First-principles data

HSE06 with spin-orbit coupling predicts that Cs<sub>4</sub>PbSbF<sub>3</sub> (space group P3m1) has an overall share of the conduction edge's spins on one axis in HSE06 of 50 %, an excess of the least direct gap over the band gap with spin-orbit coupling in HSE06 of 0.00 eV and a valley splitting of the valence edge in HSE06 of 0.000 meV.
HSE06 with spin-orbit coupling predicts that Ag<sub>3</sub>PbSeI<sub>3</sub> (space group R3m) has an overall share of the conduction edge's spins on one axis in HSE06 of 50 %, an excess of the least direct gap over the band gap with spin-orbit coupling in HSE06 of 0.00 eV and a valley splitting of the valence edge in HSE06 of 0.000 meV.
HSE06 with spin-orbit coupling predicts that mercury(I) tellurite (space group Pma2) has an overall share of the conduction edge's spins on one axis in HSE06 of 97 %, an excess of the least direct gap over the band gap with spin-orbit coupling in HSE06 of 0.25 eV and a valley splitting of the valence edge in HSE06 of 0.000 meV.